The band of the antisymmetric deformation of CH3 bonded to Si (6 modes per cell) at the reacting site after the step SiMe3Cl → SiMe3* + Cl* on adsorbate-free (-111) face of monoclinic-phase HfO<sub>2</sub> (1.3 nm² cell) was studied in r²SCAN+rVV10 (remark: such values missed their lab check in r2SCAN+rVV10; the product may have lower forms), where its harmonic band position averaged over modes with intensities as weights equals 1457 cm^-1 and its harmonic frequency with H replaced by D equals 1051 cm^-1.